r²SCAN predicts that an α-In2Se3-type monolayer of In2Se3 (at -1% biaxial strain, in a form that is polar, but stacked as AbBaC, on the polar form's lattice) (remark: not checked against measurements) has an energy relative to the polar form of 7.67 meV per 5-atom cell.

LDA gives monolayer In$_{2}$S$_{3}$ in the α-In$_{2}$Se$_{3}$ structure (at -2% biaxial strain, in a form with sixfold metals and the middle anion moved towards a lower metal, on the polar form's lattice) (remark: not checked against measurements) an energy relative to the polar form of -105.57 meV per 5-atom cell.